First-principles data

GeO2 in the amorphous state, reaction Ge-O + HF → Ge-F + H-O of one molecule with one Ge-O bond, product state for one 1.73 Å Ge–O bond chosen for a low-energy transition state, attacked Ge bonded to 4 O, leaving O bonded to 2 Ge with a bond angle of 130°
functional: r²SCAN+rVV10
remark: a learned potential made the glass; other bonds change too; the attacked bond doesn't fully break
atoms-in-molecules (AIM) charge on the Ge undergoing attack: 2.52 e
QTAIM charge of the leaving O atom: -1.31 e
net Bader charge on the reacting molecule's F: -0.78 e
net atomic charge of the transferred H from Bader analysis: 0.70 e

GeS2 in the amorphous state, reaction Ge-S + HF → Ge-F + H-S of one molecule with one Ge-S bond, encounter complex before reaction at one typical 2.26 Å bond, first shell of attacked Ge: 4 S, of departing S: 2 Ge, angle at S 82°
functional: r²SCAN+rVV10
remark: a learned potential made the glass
atoms-in-molecules (AIM) charge on the Ge undergoing attack: 1.38 e
QTAIM charge of the leaving S atom: -0.69 e
net Bader charge on the reacting molecule's F: -0.80 e
net atomic charge of the transferred H from Bader analysis: 0.72 e